DFT results

Formula	Space group	Case	Theory	Remark	Result
α-quartz germanium(IV) oxide	P3_121	pair made of a Hf substitutional on Ge and a P substitutional on Ge, charge 0, spin 1/2, about C1 symmetry, nucleus: O with 2 Ge at 1.73 to 1.79 Å, 1.79 Å from the atom with the most spin, the lower in isotropic coupling's size of 2 such	PBEsol on HSE06 geometries	this charge is never the stable one	isotropic ¹⁷O hyperfine coupling a -43.9 MHz; axial ¹⁷O hyperfine coupling b (A∥ = a + 2b) -19.3 MHz; quadrupole coupling eQVzz/h of ¹⁷O -6.39 MHz; net spin on the atom (in its Voronoi cell) 0.118 electrons
magnesium monoxide	-	pair made of a B substitutional on Mg and the O vacancy, charge +2, spin 1/2, about Cs symmetry, nucleus: O with 6 Mg at 2.08 to 2.13 Å, 2.08 Å from the atom with the most spin, mean of 2 alike	HSE06	-	net p spin on the atom (in its PAW sphere) 0.015 electrons
near-interface O vacancy in Al2O3/In0.5Ga0.5As(110)	-	0.3 Å into the amorphous Al2O3 from interface 1, the upper (110) face of In0.5Ga0.5As against Al2O3, at a site bonded to 2 Al + 1 Ga	HSE06	one site in one model	net spin moment (charge state 0) 0.00 μB; shortest distance across the vacancy, Al-Ga (charge state 0) 2.58 Å
the reaction Ir(CH2CHCH2)(CO)3* → Ir(CH2CHCH2)(CO)2* + CO* on Ir(211) precovered with 2.2 CH2CHCH2 per nm²	-	1.82 nm² cell	harmonic transition-state theory on r²SCAN+rVV10//rev-vdW-DF2	the same calculation in rev-vdW-DF2 missed its lab check on clean surfaces' barriers; it may split as it lands; may be too fast, as any rise to the separated fragments isn't counted	log10 of the forward rate constant in s⁻¹ (200 °C) 10.2; log10 of the forward rate constant in s⁻¹ (300 °C) 10.4; log10 of the forward rate constant in s⁻¹ (400 °C) 10.6
α-aluminum(III) oxide	R-3c	Au interstitial, charge 0, spin 1/2, about C1 symmetry, nucleus: Al with 5 O at 1.77 to 2.10 Å, 2.41 Å from the atom with the most spin	DD-PBE0 on HSE06 geometries	this charge is never the stable one	quadrupole coupling eQVzz/h of ²⁷Al -6.85 MHz; net spin on the atom (in its Voronoi cell) 0.045 electrons
conversion of adsorbed NH3 and adsorbed iodine into adsorbed NH2 and adsorbed HI on Mo(111)	-	-	r²SCAN+rVV10//rev-vdW-DF2	the same calculation in rev-vdW-DF2 missed its lab check; the barrier may be too low, as DFT didn't follow the whole path; the saddle is mainly another motion than the bond's breaking	activation barrier from the separately adsorbed reactants 2.66 eV
clean β-Si3N4(0001) surface	-	O atom (bonded to C; O-C 1.14 Å; one of 2 alike) of intact adsorbed dicobalt hexacarbonyl tert-butylacetylene, at a coverage of 0.67/nm²	r²SCAN+rVV10	the surface is metastable, as it has a lower form; partly dissociated, with a bond stretched by over 18%; at best metastable, as a reacted form is lower; a bond of the surface opens	height above the adsorbate-free surface's top heavy atom 3.6 Å
clean GaAs(110)	-	reaction Sn (adatom) + Ga (top layer) → Sn (top layer) + Ga (adatom) (incorporation of an adatom), 1.35 nm² cell	HSE06-D3(BJ)//r²SCAN+rVV10	not checked against measurements	incorporation energy (negative if favourable) -0.11 eV
TaAs	I41md	free-standing 2.93 nm thick (001) film, 20 atomic layers, unlike faces with the top one Ta-terminated	RPBE on rescaled r²SCAN geometries	this method missed its lab check on elements' work functions	work function (mean of the top and bottom faces) 4.46 eV
gallium mononitride	-	pair made of a Mn substitutional on Ga and the N vacancy, charge +2, spin 3/2, about Cs symmetry, nucleus: Ga with 4 N at 1.93 to 1.98 Å, 3.08 Å from the atom with the most spin, mean of 2 alike	HSE06	may be spin-contaminated; the isotropic part lacks core polarization	isotropic ⁶⁹Ga hyperfine coupling a 14.6 MHz; axial ⁶⁹Ga hyperfine coupling b (A∥ = a + 2b) 1.34 MHz
interstitial hydrogen close to the interface between pseudomorphic Al0.5Ga0.5N and GaN(0001)	-	defect 2.7 Å deep in GaN from interface 1, gallium face (0001) in contact with Al0.5Ga0.5N, attached to 1 N when its charge is +1 and 3 Ga when it is -1	TASK	one site in one model; one charge is only metastable; its depth differs with its charge; the same calculation in HSE06 missed its lab check	transition level above valence band of GaN (+1/0) 3.45 eV
cyclo[C(CHCHO)CHCHCHCH] adsorbed on Rh(100)	-	-	RPBE//rev-vdW-DF2	the same calculation in rev-vdW-DF2 missed its lab check	adsorption energy (negative if bound) -2.64 eV; formation energy (against H2O(g), CH4(g) and H2(g)) 8.28 eV